DFT results

CoNi<sub>2</sub>Pt<sub>3</sub> (100) in C2/m, #12 (t<sub>film</sub> = 6.5 Å) was studied in DFT (LDA) (remark: doubtful: it includes the strain energy of another functional's geometry), where its surface energy γ equals 2.45 J/m².